Simulation summary

* magnesium germanium nitride (Cm), Va_{N}, site 2a: 0.44 0 0.8: r2SCAN with HSE06 band edges (remark: further charges may be stable) no. of unpaired e⁻ (charge +1) 0.00, no. of unpaired e⁻ (charge 0) 1